| formula | case | functional | remark | decadic logarithm of the uptake rate ratio r(Mo(110))/r(SiO₂) at 250 °C |
|---|---|---|---|---|
| bare Mo(110) versus amorphous SiO2 with 4.1 OH per nm² | initial uptake of MoO2Cl2 after the inhibitor hexamethyldisilazane (100 Pa; a layer with a one-molecule gap in each cell wherever it stays), precursor at 10 Pa | transition-state theory on r2SCAN+rVV10 (no better than guessing on published processes) | this method missed its lab check on sticking probabilities; first steps on ideal surfaces, not a film's selectivity; one patch of a glass that a learned potential made; the reference surface relaxed to a lower form; the slab has a lower form; this approach missed its lab check on selectivity | 6.3 |